Calculated properties

Compound; Case; Method; Shortest bond from adsorbate H to surface Zr [Å]; Shortest hydrogen bond (O-H···N, from the surface's H to the acceptor) [Å]; Largest change in Si-N bond length on adsorption [Å]; Largest change in C-N bond length on adsorption [Å]
SiMe3(NMe2) adsorbed on hydroxylated monoclinic ZrO2(-111), with 2.3 terminal OH, 2.3 bridging OH and 2.3 H2O per nm²; coverage 0.75 per nm², intact; r²SCAN+rVV10; 2.67; 1.69; 0.031; 0.015